Calculated properties

At the HSE06 hybrid DFT level, a vacant O site near the interface of orthorhombic-phase Hf0.5Zr0.5O2(100) on amorphous Al2O3 (1.0 Å into the amorphous Al2O3 from interface 2, at a site bonded to 2 Al + 1 Zr) (remark: one site in one model; a lower structure may be missing; this method missed its lab check) shows an optical charge transition level from +2 to +1 with respect to the VBM of orthorhombic-phase Hf0.5Zr0.5O2, positive upward of 4.89 eV, an energy gained by relaxing the defect in charge state +1 from the geometry of charge state +2 of 1.51 eV, an optical charge transition level from +1 to +2 with respect to the VBM of orthorhombic-phase Hf0.5Zr0.5O2, positive upward of 1.77 eV, an energy gained by relaxing the defect in charge state +2 from the geometry of charge state +1 of 1.61 eV and a configuration-coordinate difference ΔQ between the +2 and +1 charge states of 3.7 amu^½ Å.